{"formula": "MgHgO2", "sg": "P3m1", "case": "(11-20) surface, 6.7 Å film", "xc": "PBE", "ionization potential [eV]": 5.67}
{"formula": "1T-PtSSe", "case": "two-dimensional (2D) nanosheet, layer count 4", "xc": "rev-vdW-DF2", "remark": "doubtful", "ionization potential [eV]": 5.95}